Calculated properties

In₂Te₃(110) slab (space group #9), top layer In, then Te and, on the other side, top layer Te, then Te, In and In
functional: r2SCAN+rVV10
γ_avg: 0.48 J m-2
mean surface stress (fxx + fyy)/2 (tension positive): 0.0 N/m